* sapphire (Al2O3), C_O-H_i pair, charge 0, spin 1/2, about C1 symmetry, nucleus: Al with 5 O at 1.84 to 2.03 Å, 1 C at 1.97 Å and 1 H at 2.11 Å, 1.97 Å from the atom with the most spin: DD-PBE0 on HSE06 geometries quadrupole coupling eQVzz/h of ²⁷Al -8.68 MHz, net spin on the atom (in its Voronoi cell) 0.034 electrons
* wurtzite AlN (space group P63mc), interstitial O, charge -1, spin 1/2, about Cs symmetry, nucleus: Al with 4 N at 1.77 to 1.91 Å, 1.77 Å from the atom with the most spin: DD-PBE0 on HSE06 geometries (remark: this charge is never the stable one; the sign means little, as η is near 1) quadrupole coupling eQVzz/h of ²⁷Al 8.58 MHz